First-principles data

An F atom (bonded to Zr of the surface) of reacted ClF3 (split into ClF (on O and Zr) and 2 × F (on Zr)) on bare, unpassivated (-111) surface of the monoclinic polymorph of ZrO<sub>2</sub> (coverage 0.75 per nm²) was studied in r2SCAN+rVV10 (remark: other products may be lower), where its F–Zr bond length to the surface equals 1.95 angstrom and its height along the surface normal, measured from the adsorbate-free slab's topmost heavy atom equals 1.1 angstrom.